According to r²SCAN+rVV10, AgC4N3 (C2/c) has a magnetic moment per atom of 0.00 μ_B/atom.